Computed values

missing oxygen atom in an amorphous InGaZnO4 network quenched at 3 K/ps, 168-atom sample no. 8 by HSE06 (relaxed in HSE06) + transition-state theory with r²SCAN prefactors (remark: a learned potential made the glass; not checked against measurements; corrected for the glass's own relaxation) -> defect diffusivity at 100 °C in charge state +2, as log10(D in cm²/s) -23.5, defect diffusivity at 200 °C in charge state +2, as log10(D in cm²/s) -18.8, defect diffusivity at 300 °C in charge state +2, as log10(D in cm²/s) -15.8, defect diffusivity at 400 °C in charge state +2, as log10(D in cm²/s) -13.7
interstitial H near the SiO2/GaN interfaces on both polar faces, 0.1 Å into the amorphous SiO2 from interface 2, the N face, (000-1), of GaN against SiO2, bonded to 1 N at charge +1, bonded to 1 Si at charge -1 by HSE (remark: one site in one model; one charge is only metastable; this method missed its lab check) -> +1/-1 CTL relative to the GaN VBM 3.39 eV, trap depth below the GaN conduction band edge, +1/-1 transition -0.18 eV, defect level (+1/-1) above E_V of a-SiO2 4.45 eV, (+1/-1) charge transition level below the CBM of amorphous SiO2 3.02 eV
aqueous cleavage of the Si-O bond of Si(CH3)2(OSi(CH3)3)-OSi(CH3)3 by OH⁻, 3 further explicit waters, etchant at 1 mol/L, associative path by ωB97M-V/C-PCM//B3LYP-D4 (remark: this method missed its lab check) -> G(reactant complex) − G(separated reactants) at 25 °C 39.3 kJ mol⁻¹, G_rel of the intermediate (adduct, 25 °C, separated reactants as reference) 81.8 kJ mol⁻¹, Gibbs free energy of TS2 (Si–O bond cleavage) relative to the separated reactants at 25 °C 89.0 kJ mol⁻¹, ΔG of the product complex vs. separated reactants (25 °C) 15.9 kJ mol⁻¹
dissociation step Al(CH3)(a) → Al(a) + CH3(a) on molybdenum (110) by rev-vdW-DF2 (remark: this method puts whole depositions too far uphill) -> reaction energy E_rxn, non-interacting separate adsorbates -0.12 eV
isolated system of one neutral lithium atom and one neutral thallium atom, lowest electronic state found, relative to the separate atoms by scalar-relativistic PBE0 (remark: not checked against measurements) -> interatomic potential energy U(r) at r = 0.125 Å 9961.6 eV, interatomic potential energy U(r) at r = 0.15 Å 7067.6 eV, interatomic potential energy U(r) at r = 0.2 Å 3925.6 eV, interatomic potential energy U(r) at r = 0.25 Å 2426.8 eV, interatomic potential energy U(r) at r = 0.3 Å 1608.2 eV, interatomic potential energy U(r) at r = 0.35 Å 1106.3 eV
acetic acid adsorbed on a free monolayer of h-BN, coverage 0.74 per nm², intact by ωB97M-V//r²SCAN+rVV10 (remark: not checked against measurements) -> E_ad (negative values indicate attraction to the surface) -0.35 eV
reaction Rh(hfac)(CO)2(g) + 7/2 N2O(g) → Rh(s) + 5/2 CF2O(g) + 1/2 CO2(g) + 4 CO(g) + 7/2 N2(g) + HF(g), hfac: hexafluoroacetylacetonate by ωB97M(2) with measured sublimation enthalpies (remark: the same calculation in ωB97M-V missed its lab check) -> ΔH(298 K) of reaction -8.55 eV
one Ag atom on free-standing pristine monolayer 1T-TiS2 by r²SCAN+rVV10 (remark: not checked against measurements) -> energy barrier for passing through the monolayer from the landing site 2.87 eV
reaction Al(Me-amd)(CH3)2* → Al(CH3)2* + Me-amd* on Ru(0001), Me-amd: N,N'-dimethylacetamidinate by harmonic transition-state theory on r²SCAN+rVV10//rev-vdW-DF2 (remark: the same calculation in rev-vdW-DF2 missed its lab check on barriers; a bond is so stretched that an adsorbate may be little more than its pieces) -> decadic logarithm of the forward rate coefficient in s⁻¹ at 200 °C 9.0, decadic logarithm of the forward rate coefficient in s⁻¹ at 300 °C 9.9, decadic logarithm of the forward rate coefficient in s⁻¹ at 400 °C 10.5
bare (100) face of TiN, reaction Ru(EtCp)2 → C14H17Ru* + H* (by C-H scission, on the surface's metal atoms; Ru(EtCp)2 = bis(ethylcyclopentadienyl)ruthenium) at a full inhibitor layer of acetic acid (bound by AcOH → C2H3O2* + ½ H2; 5.6 per nm²), 1.78 nm² cell by rev-vdW-DF2//r²SCAN+rVV10 (remark: not checked against measurements; from a constrained structure, not a true saddle) -> E_TS relative to the separated reactants 2.82 eV, activation energy from the adsorbed state 3.29 eV, TS energy on the inhibited surface relative to that on the uninhibited surface, each at its best site 2.33 eV
4H-SiC (space group P63mc), F on C's site, 4H polytype, charge +2, spin 1/2, on the quasi-cubic site of C, about Cs symmetry, nucleus: Si with 3 C at 1.82 to 1.85 Å and 1 F at 1.87 Å, 3.52 Å from the atom with the most spin by PBEsol on HSE06 geometries (remark: this charge is never the stable one; the isotropic part lacks core polarization) -> ²⁹Si isotropic hf coupling (A_xx + A_yy + A_zz)/3 -19.6 MHz, axial spin-dipolar term b of the ²⁹Si A-tensor (A∥ = a_iso + 2b) -6.92 MHz
Si(100)-(2×1):H with one H bonded to each Si of every dimer, band of the Si-H stretch of SiH bonded to three Si (one mode per cell) at the reacting site after the step Si-H* + MoO2Cl2 → Si-MoO2Cl* + HCl, 1.2 nm² cell by rev-vdW-DF2 (remark: the product may have lower forms) -> mean length of the bonds involved in the stretch 1.500 Å